Calculated properties

We ran r²SCAN on Ti$_5$Sn$_3$O (P6$_3$/mcm) and found that its heat of formation is -0.92 eV/atom.
We ran r²SCAN on Sc$_4$Pt$_3$Ga (Im$\bar{3}$m) and found that its heat of formation is -1.15 eV/atom.
When GdNiGa$_3$Ge (I4mm) is calculated with r²SCAN, the heat of formation is -0.53 eV/atom.
When YAl$_{26}$P$_{27}$ (F$\bar{4}$3m) is calculated with B3LYP, the heat of formation is -0.95 eV/atom.
We ran r²SCAN on Ru$_3$Ga (P4/mmm) and found that its heat of formation is -0.04 eV/atom.
When ZnGa$_2$O$_4$ spinel (spin-unpolarized) is calculated with HSE06, the heat of formation is -1.89 eV/atom.
We ran r2SCAN+rVV10 on Ga (Cmce) (no spin) and found that its heat of formation is 0.00 eV/atom.
We ran r²SCAN on hexagonal HfRuP and found that its heat of formation is -1.14 eV/atom.
We ran r²SCAN on VNi$_{47}$Ge$_{16}$ (I4/mmm) and found that its heat of formation is -0.24 eV/atom.
We ran r²SCAN on Ra$_2$Ge (Fm$\bar{3}$m) and found that its heat of formation is -0.45 eV/atom.
When orthorhombic TaNi$_3$ is calculated with r²SCAN, the heat of formation is -0.33 eV/atom.
We ran r2SCAN+rVV10 on Zr2CuSb3 (P-4m2) and found that its heat of formation is -0.55 eV/atom.
When ytterbium iron garnet (Yb$_3$Fe$_5$O$_{12}$) is calculated with r²SCAN, the heat of formation is -2.38 eV/atom.
We ran r²SCAN on Sr$_5$Mn$_5$O$_{13}$ (P4/m) and found that its heat of formation is -2.63 eV/atom.
We ran r2SCAN+rVV10 on cubic LaTiO3 (Pm-3m) and found that its heat of formation is -3.55 eV/atom.
We ran r²SCAN on MoPt$_3$Si$_4$ (Pnma) and found that its heat of formation is -0.66 eV/atom.